Mo2N (R-3m, rhombohedral)
functional: PET-OMat-S (machine-learned potential)
remark: without LO-TO splitting
highest Γ-point phonon frequency: 541 1/cm

ZrNiSi (I4/mmm, tetragonal)
functional: MACE-MPA-0 (machine-learned potential)
lowest ω_opt(Γ) (< 0 if imaginary): 132.2 1/cm

CdCN2 (R-3m, rhombohedral), +1.5% [1-100] uniaxial strain
functional: PBEsol
strain energy: 0.667 meV/atom
σ_uniaxial (tensile > 0): 1.191 GPa

ZrTi2N (C2/m, monoclinic)
functional: MS-PBEl
average volume per atom: 15.2 Å³ per atom

Zn2HgAsI3 (Pm), +1.6% biaxial strain in the (010) plane
functional: PET-OMAD-S (machine-learned potential)
remark: without LO-TO splitting
highest Γ-point phonon frequency: 251 1/cm

Ge3Te4 (R-3m, rhombohedral)
functional: r²SCAN+rVV10
enthalpy of formation: -0.03 eV/atom

Cd2Al2Se3Te2 (P-3m1, trigonal)
functional: PBEsol+D3(BJ)
remark: without LO-TO splitting
highest Γ-point phonon frequency: 464 1/cm

AgCuGa2S2Te2 (C2, monoclinic)
functional: PBEsol
remark: without LO-TO splitting
highest Γ-point phonon frequency: 309 1/cm

LuCuO2 (P63/mmc)
functional: r2SCAN
remark: doubtful
lowest ω_opt(Γ) (< 0 if imaginary): 29.25 1/cm
c-axis component of the lattice thermal conductivity tensor at 300 K: 21.39 W/m-K

Cs2LiBiCl6 (Fm-3m, cubic)
functional: SevenNet-0+D3(BJ) (machine-learned potential)
lowest ω_opt(Γ) (< 0 if imaginary): 15.07 1/cm

TiAlMoNi (Cmm2, orthorhombic)
functional: PBEsol
remark: doubtful: the cell and its end members may not have kept one structure
energy relative to the composition-weighted average of Ti2MoNi and Al2MoNi in their P4/mmm forms: -3.421 meV/atom

ZnSiN2 (I-42d), -1% biaxial strain in the (110) plane
functional: r2SCAN
lowest ω_opt(Γ) (< 0 if imaginary): 185.1 1/cm
relative permittivity ε_r (electronic contribution, averaged over directions): 4.832
direction-averaged n(0): 2.198
experimental value: ZnSiN2 (Pna21): refractive index = 2.205 (film, at 676.4 nm, along c, TE max guided mode, assumed to be n_z)

CoRh3Sn8 (P422, tetragonal)
functional: HSE06
DOS near E_F (about ±0.4 eV): 0.308 states/eV per atom

MgCdZn2Te4 (Amm2, orthorhombic)
functional: evGW@r²SCAN
computed energy gap: 2.59 eV

NbNiSi (I4/mmm, tetragonal), lattice parameters set to ZrNiSi values
functional: LDA
DOS near E_F (about ±0.2 eV): 0.779 states/eV per atom

KAuO (I4/mmm, tetragonal)
functional: AK13
computed lowest direct band-gap energy E_dir: 2.694 eV